Calculated properties

| compound | space group | case | method | remark | result |
|---|---|---|---|---|---|
| monoclinic VNbHf2O8F2 | Cm | - | r2SCAN | doubtful | mean electron effective mass 1.79 m_e |
| orthorhombic AlCsSe2 | Immm | under 8 GPa pressure | PBEsol | - | median energy of the optical transitions 6.096 eV |
| tetragonal Bi2InAu2Ag | P-4m2 | - | PBEsol | - | density 11.59 g/cm³; mean distance to the nearest neighbour 2.886 Å; lattice constant a 4.695 Å; lattice constant c 6.725 Å; mean distance from the Bi site to its 4 nearest neighbours 2.887 Å |
| CrPt7 | I4/mmm | +3% uniaxial strain along [001] | PBEsol | - | calculated band gap 0.00 eV |